Crystal & System & Theory & Remark & ¹⁷⁷Hf Fermi contact hyperfine interaction [MHz] & Dipolar ¹⁷⁷Hf hyperfine coupling constant T (A∥ = a$_{iso}$ + 2T) [MHz] \\
\hline
monoclinic HfO$_{2}$ & complex formed by substitutional tantalum on the hafnium site and the hydrogen interstitial, charge +1, spin 1/2, about C1 symmetry, nucleus: Hf with 7 O at 2.04 to 2.24 Å, 3.37 Å from the atom with the most spin & HSE06 hybrid DFT & hardly checked against measurements for such a metal; this charge is never the stable one; the isotropic part lacks core polarization & 23.1 & -0.52 \\